Simulation summary

In₂MgTe₂Se₂ in C2 by r²SCAN and r²SCAN+rVV10 => high-frequency dielectric constant ε∞ 6.80, ionic dielectric constant 2.98, real part of the refractive index 2.61, optical anisotropy Δn 0.113, reflectance R (hν < Eg) 0.199, αel 35.0 Å³ per formula unit
CaBa₃Sb₂O₉ in P3̄m1 by DFT-r2SCAN => high-frequency dielectric constant ε∞ 4.08, ionic dielectric constant 18.7, real part of the refractive index 2.02, optical anisotropy Δn 0.003, reflectance R (hν < Eg) 0.114, αel 26.5 Å³ per formula unit
InMn₂CuSe₄ in I4̄2m by DFT-HSE06 => high-frequency dielectric constant ε∞ 6.50, real part of the refractive index 2.55, optical anisotropy Δn 0.020, reflectance R (hν < Eg) 0.191, αel 30.0 Å³ per formula unit
ReBa₂LiN₄ in P2₁/m by DFT-r2SCAN => high-frequency dielectric constant ε∞ 4.93, ionic dielectric constant 8.55, real part of the refractive index 2.22, optical anisotropy Δn 0.024, reflectance R (hν < Eg) 0.144, αel 18.7 Å³ per formula unit
PdSrF₅ in C2/c by r²SCAN and HSE06 => high-frequency dielectric constant ε∞ 2.71, ionic dielectric constant 2.84, real part of the refractive index 1.65, optical anisotropy Δn 0.302, reflectance R (hν < Eg) 0.060, αel 10.3 Å³ per formula unit
AlMg₂AgSe₄ in I4̄2m by r²SCAN and r²SCAN+rVV10 => high-frequency dielectric constant ε∞ 5.06, ionic dielectric constant 2.27, real part of the refractive index 2.25, optical anisotropy Δn 0.057, reflectance R (hν < Eg) 0.148, αel 27.6 Å³ per formula unit
germanium(II) oxide in Pmn2₁ by DFT-HSE06 => high-frequency dielectric constant ε∞ 5.94, real part of the refractive index 2.44, optical anisotropy Δn 0.276, reflectance R (hν < Eg) 0.175, αel 4.55 Å³ per formula unit [observed: GeO (amorphous): refractive index = 1.78]
HoNaSe₂ in R3̄m by DFT-HSE06 => high-frequency dielectric constant ε∞ 5.35, real part of the refractive index 2.31, optical anisotropy Δn 0.271, reflectance R (hν < Eg) 0.157, αel 14.0 Å³ per formula unit
barite-type barium selenate by DFT-r2SCAN => high-frequency dielectric constant ε∞ 2.93, real part of the refractive index 1.71, optical anisotropy Δn 0.022, reflectance R (hν < Eg) 0.069, αel 8.89 Å³ per formula unit, highest polar longitudinal optical phonon frequency 948 1/cm
Na6MnS4 in P63mc by DFT-HSE06 => high-frequency dielectric constant ε∞ 3.55, real part of the refractive index 1.88, optical anisotropy Δn 0.018, reflectance R (hν < Eg) 0.094, αel 26.3 Å³ per formula unit
SrCo₂P₂O₈ in P1̄ by r²SCAN+U and HSE06 => high-frequency dielectric constant ε∞ 2.70, ionic dielectric constant 3.95, real part of the refractive index 1.64, optical anisotropy Δn 0.040, reflectance R (hν < Eg) 0.059, αel 15.3 Å³ per formula unit
CaZnO2 in Pna21 by DFT-HSE06 => high-frequency dielectric constant ε∞ 3.28, real part of the refractive index 1.81, optical anisotropy Δn 0.025, reflectance R (hν < Eg) 0.083, αel 5.83 Å³ per formula unit
ZnCdGe₂P₄ in I4̄ by DFT-r2SCAN => high-frequency dielectric constant ε∞ 10.8, ionic dielectric constant 2.01, real part of the refractive index 3.29, optical anisotropy Δn 0.044, reflectance R (hν < Eg) 0.285, αel 30.9 Å³ per formula unit
dirubidium uranium hexafluoride in Cmcm by DFT-HSE06 => high-frequency dielectric constant ε∞ 2.24, real part of the refractive index 1.50, optical anisotropy Δn 0.015, reflectance R (hν < Eg) 0.040, αel 11.1 Å³ per formula unit [observed: Rb2UF6 (phase not stated): refractive index = 1.473 (least principal value)]
MoYbSr₂O₆ in P2₁/c by PBEsol+U => high-frequency dielectric constant ε∞ 5.92, ionic dielectric constant 21.2, real part of the refractive index 2.43, optical anisotropy Δn 0.127, reflectance R (hν < Eg) 0.174, αel 19.9 Å³ per formula unit
ScNi₂SbO₆ in R3 by DFT-HSE06 => high-frequency dielectric constant ε∞ 4.18, real part of the refractive index 2.04, optical anisotropy Δn 0.017, reflectance R (hν < Eg) 0.118, αel 13.3 Å³ per formula unit
SnCoLi₂S₄ in Pc by r²SCAN and PBEsol+U => high-frequency dielectric constant ε∞ 5.65, ionic dielectric constant 2.31, real part of the refractive index 2.38, optical anisotropy Δn 0.074, reflectance R (hν < Eg) 0.166, αel 24.6 Å³ per formula unit
zirconium diphosphate in Pnnm by DFT-r2SCAN (remark: has imaginary modes) => high-frequency dielectric constant ε∞ 2.68, real part of the refractive index 1.64, optical anisotropy Δn 0.028, reflectance R (hν < Eg) 0.058, αel 13.4 Å³ per formula unit, highest polar longitudinal optical phonon frequency 1278 1/cm
Ti₂MgCaO₆ in R3 by DFT-r2SCAN => high-frequency dielectric constant ε∞ 4.42, ionic dielectric constant 14.2, real part of the refractive index 2.10, optical anisotropy Δn 0.259, reflectance R (hν < Eg) 0.126, αel 14.1 Å³ per formula unit
BaSrMgSi2O7 in P21 by DFT-r2SCAN => high-frequency dielectric constant ε∞ 2.77, ionic dielectric constant 5.09, real part of the refractive index 1.67, optical anisotropy Δn 0.022, reflectance R (hν < Eg) 0.062, αel 15.4 Å³ per formula unit
K4BaU3O12 in Im-3m by DFT-r2SCAN (remark: has imaginary modes) => high-frequency dielectric constant ε∞ 4.07, real part of the refractive index 2.02, optical anisotropy Δn 0.000, reflectance R (hν < Eg) 0.114, αel 41.5 Å³ per formula unit, highest polar longitudinal optical phonon frequency 787 1/cm
pyrochlore yttrium digermanate by DFT-r2SCAN => high-frequency dielectric constant ε∞ 4.08, ionic dielectric constant 12.6, real part of the refractive index 2.02, optical anisotropy Δn 0.000, reflectance R (hν < Eg) 0.114, αel 14.7 Å³ per formula unit [observed: Y2Ge2O7 (P41212): refractive index = 1.84]
Ni₇Sr₉O₂₁ in R3̄c by r²SCAN+U and HSE06 => high-frequency dielectric constant ε∞ 4.72, ionic dielectric constant 11.6, real part of the refractive index 2.17, optical anisotropy Δn 0.358, reflectance R (hν < Eg) 0.137, αel 61.3 Å³ per formula unit
SnMgNa₂ in P6₃/mmc by DFT-HSE06 => high-frequency dielectric constant ε∞ 15.2, real part of the refractive index 3.89, optical anisotropy Δn 0.788, reflectance R (hν < Eg) 0.350, αel 21.7 Å³ per formula unit
Rb₂PdN₂O₄Cl₂ in Cmce by DFT-HSE06 => high-frequency dielectric constant ε∞ 2.85, real part of the refractive index 1.69, optical anisotropy Δn 0.051, reflectance R (hν < Eg) 0.066, αel 20.5 Å³ per formula unit
rhenium trioxide fluoride in P2/c by r²SCAN and r²SCAN+rVV10 => high-frequency dielectric constant ε∞ 3.37, ionic dielectric constant 3.42, real part of the refractive index 1.84, optical anisotropy Δn 0.177, reflectance R (hν < Eg) 0.087, αel 7.12 Å³ per formula unit
AlGaZnTeSe₃ in P1 by r²SCAN and r²SCAN+rVV10 => high-frequency dielectric constant ε∞ 6.73, ionic dielectric constant 2.75, real part of the refractive index 2.60, optical anisotropy Δn 0.053, reflectance R (hν < Eg) 0.197, αel 27.9 Å³ per formula unit
PdZn₂O₄ in Imma by DFT-HSE06 => high-frequency dielectric constant ε∞ 5.49, real part of the refractive index 2.34, optical anisotropy Δn 0.417, reflectance R (hν < Eg) 0.161, αel 11.0 Å³ per formula unit
TiRb₂Si₆O₁₅ in Cc by DFT-r2SCAN => high-frequency dielectric constant ε∞ 2.64, ionic dielectric constant 4.80, real part of the refractive index 1.62, optical anisotropy Δn 0.029, reflectance R (hν < Eg) 0.057, αel 28.9 Å³ per formula unit
GST-124 in R3m by r²SCAN and r²SCAN+rVV10 => high-frequency dielectric constant ε∞ 39.5, ionic dielectric constant 57.0, real part of the refractive index 6.29, optical anisotropy Δn 1.975, reflectance R (hν < Eg) 0.526, αel 48.8 Å³ per formula unit [observed: GeSb2Te4 (amorphous): refractive index = 4.1 (film, at 650 nm)]
C₂H₄N₈O₂Zn in C2/c by DFT-HSE06 => high-frequency dielectric constant ε∞ 2.75, real part of the refractive index 1.66, optical anisotropy Δn 0.329, reflectance R (hν < Eg) 0.061, αel 14.5 Å³ per formula unit
M-fergusonite terbium orthoniobate by DFT-r2SCAN => high-frequency dielectric constant ε∞ 4.49, ionic dielectric constant 15.0, real part of the refractive index 2.12, optical anisotropy Δn 0.114, reflectance R (hν < Eg) 0.129, αel 9.56 Å³ per formula unit